{"formula": "cubic Ta", "sg": "Im-3m", "case": "randomly distributed substitutional I on Ta sites, 6.0 for every 100 atomic sites of the perfect crystal", "xc": "DFT-PBEsol", "typical distance from I to the nearest I [Å]": 3.80, "typical distance from I to the nearest Ta [Å]": 2.83, "typical distance from Ta to the nearest Ta [Å]": 2.79}